First-principles data

## Ca5Zn6 in Cmmm
r²SCAN results
elastic modulus c11: 58.4 GPa
elastic modulus c12: 35.8 GPa
elastic modulus c13: 32.1 GPa
elastic modulus c22: 49.8 GPa
elastic modulus c23: 26.7 GPa
elastic modulus c33: 40.4 GPa